Simulation summary

Compound, Space group, Case, Method, EA [eV], experiment
SrSi2B2O8, Pnma, "(100) surface, ending in O (out of 3 O) over 2 B, 2 O (out of 3 O), 2 O, Sr, 2 O, 2 Si, O, O, 2 Si, 2 O, Sr, 2 O and 3 O, from the bulk band edges", HSE06, 0.46, -
Zn2SeS, P3m1, "(01-12) surface, ending in half a plane of Zn over S, from the bulk band edges", r²SCAN, 3.90, -
PtCa4O6 (01-12), "R-3c, No. 167", "outermost layer half a layer of Ca, subsurface O, O, Ca and PtO, from the bulk band edges", HSE06, -1.09, -
Ir2CaP2 (0001), "P3_221, No. 154", "outermost layer Ir, subsurface P, from the bulk band edges", r²SCAN, 4.10, -
Sr3Ti2O5F4, I4/mmm, "(101) surface, ending in F over Sr, from the bulk band edges", HSE06, 2.94, -
InTaF6, Fm-3m, "(100) surface, ending in F over InTaF4, from the bulk band edges", HSE06, 2.75, -
TaScCa2N4 (31-1), "P2/m, No. 10", "outermost layer TaScCa2N4, subsurface TaScCa2N4, from the bulk band edges", HSE06, 2.48, -
Li4PbO4, Cmcm, "(110) surface, ending in Li over 2 Li, from the bulk band edges", r²SCAN, 3.42, -
TiBaO3 (110), "C222_1, No. 20", "outermost layer BaO (out of Ba2Ti2O2), subsurface 2 O, BaTi2O (out of Ba2Ti2O2) and 4 O, from the bulk band edges", r²SCAN, 1.86, TiBaO3 (P4mm): electron affinity = 3.82 eV
SnPb3Te4 (210), "Pm-3m, No. 221", "outermost layer Pb2Te2, subsurface PbSnTe2, from the bulk band edges", HSE06, 3.64, -
CdS (10-14), "R3m, No. 160", "outermost layer Cd, subsurface S, from the bulk band edges", HSE06, 4.79, CdS (P63mc): electron affinity = 4.5 eV (approximate value)
VTa9O25 (120), "I-4, No. 82", "outermost layer O, subsurface O, O and O, from the bulk band edges", HSE06, 4.80, -
aphthitalite (K3NaS2O8), -, "(11-20) face, outermost layer 2 O, subsurface K3NaS2O4, from the bulk band edges", HSE06, 0.25, -
half-Heusler PtGdSb (100), -, "outermost layer GdSb, subsurface Pt, from the bulk band edges", HSE06, 2.56, -
α-La2S3 (101), -, "outermost layer La (out of LaS), subsurface S (out of LaS) and S, from the bulk band edges", r2SCAN+rVV10, 3.48, -
SnGeTe2, R-3m, "(10-14) surface, ending in SnGeTe2 over SnGeTe2, from the bulk band edges", HSE06, 3.70, -
Ag2SbBS4, Pmn21, "(110) surface, ending in BS over S, from the bulk band edges", r²SCAN, 4.30, -
Sn2Be2AsP3 (11-1), "C2, No. 5", "outermost layer As, subsurface BeSn, from the bulk band edges", HSE06, 3.87, -
delafossite AgInO2, R-3m, "(01-12) surface, ending in O over AgIn, from the bulk band edges", HSE06, 4.62, -
Sr2Ca(BO3)2, C2/m, "(20-1) surface, ending in O over B, from the bulk band edges", HSE06, 0.93, -
Na2S2O6·2H2O (011), "Pnma, No. 62", "outermost layer H, subsurface O, from the bulk band edges", HSE06, 0.72, -
Heusler CrRu2Ge (111), -, "outermost layer half a layer of Ru, subsurface Ge, from the bulk band edges", HSE06, 3.66, -
NaH (110), "Fm-3m, No. 225", "outermost layer NaH, subsurface NaH, from the bulk band edges", r²SCAN, 0.28, -
Ti3HfBa4O12 (100), "I4mm, No. 107", "outermost layer Ba4O4, subsurface HfTi3O8, from the bulk band edges", r²SCAN, 0.67, -